Within r2SCAN, SnPO3 in #14 is found to have a ΔEf of -1.88 eV atom⁻¹.
Within r2SCAN, BaRe2O8 (barium perrhenate) in #119 is found to have a volume of 20.8 Å³ per atom.
Within r2SCAN, Hg3Ge3Si5O17 in #1 is found to have a volume of 17.0 Å³ per atom.
Within r2SCAN+rVV10, TlFeS2 in #119 is found to have a magnetization M of 0.00 μB/atom.